Calculated properties

We ran r²SCAN+rVV10 on the reaction O-H* + Hf(NEtMe)4 → O-Hf(NEtMe)3* + HNEtMe (Hf(NEtMe)4 = tetrakis(ethylmethylamido)hafnium) at a full inhibitor layer of bis(dimethylamino)dimethylsilane (bound by SiMe2(NMe2)2 + H* → SiC4H12N* + C2H7N; 1.7 per nm²), less one molecule per cell, on amorphous HfO2 film surface with an areal OH density of 6.7/nm² (1.19 nm² cell) (remark: not checked against measurements; one patch of a glass that a learned potential made; other bonds change too) and found that its transition-state level, with the zero of energy at the separated reactants is -1.47 eV, its ΔETS, inhibited minus uninhibited surface, each at its best site is 0.69 eV, its final-state energy with products adsorbed, relative to reactants at infinite separation is -1.49 eV and its E(separated products) − E(separated reactants) is -2.46 eV.